DFT results

Within r2SCAN, Ni2Be5 in P6/mmm is found to have a K_0 of 163 GPa.
AcO6RbSn2 in P4/mmm was studied in r2SCANh, where its computed bandgap equals 2.80 eV.
Within a study of an altermagnet's splitting in HSE06 (with r2SCAN+U+rVV10's k-mesh correction), CrI6Mn2 in Pnnm is found to have a HSE06 mean altermagnetic band splitting of 0.049 eV.
TlCaCl3 in Cmcm was studied in HSE06, where its computed bandgap equals 5.04 eV.